First-principles data

With HSE06, we obtain for Au₂TlRbI₄(010) surface (space group I222) (film thickness 12.8 Å) an ionization energy of 6.44 eV.

Calculations on Al₂Fe₅ (space group R3̄m) with PET-OMat-S (machine-learned potential) yield a lowest q = 0 optical phonon frequency ν_opt (minus sign if imaginary) of 160.6 cm⁻¹.

Calculations on AgAuIn2O4 (space group P2/m) with SevenNet-l3i5+D3(BJ) (machine-learned potential) yield a volume of 15.1 A^3/atom.

Calculations on a freestanding sheet of HgCa₂I₄ (space group R3̄m) (1 ML) with LDA (remark: doubtful: it includes the strain energy of another functional's geometry) yield a ΔE_f of -1.61 eV atom⁻¹.

With PBEsol, we obtain for the (010) surface of Rb2In2As2O (space group C2/m) (8.6 Å film) an E_surf of 0.54 J m-2.

Calculations on a neutral O interstitial in Cd6Se5Te (space group Pmm2) (24-atom cell, from the pure elements) with PBEsol yield a defect formation enthalpy ΔH_f of -0.06 eV.

With HSE06, we obtain for the (010) surface of Sc2Cr2CSi2 (space group C2/m) (8.6 Å film) a calculated bandgap of 0.00 eV.

Calculations on FeHfP(100) surface (space group Pnma) (film thickness 9.3 Å) with r2SCAN yield a vacuum work function of 4.79 eV.